Calculated properties

Task: estimate the rev-vdW-DF2 result for Al(CH3)I* on Al-terminated Al3Ta(110).
Answer: shortest interfacial Al–Ta bond, adsorbate Al to surface Ta 2.70 Å, d_min(Al_ads-Al_surf) 2.85 Å, shortest interfacial I–Al bond, adsorbate I to surface Al 2.83 Å, d_Al–C of the adsorbed species 1.98 Å, d_C–H of the adsorbed species 1.10 Å and d_Al–I of the adsorbed species 2.76 Å